system of one S atom and an unsupported graphene layer with one vacant C site
functional: HSE06-D3(BJ) on r2SCAN+rVV10 geometries
remark: r2SCAN+rVV10 missed the one such barrier measured; partly strain, at r2SCAN+rVV10's lattice constant
energy relative to an adatom on the pristine sheet (at the transition state for passing through): -4.53 eV